r2SCAN meta-GGA gives Li2CoN [Immm] a formation energy of -0.36 eV atom⁻¹.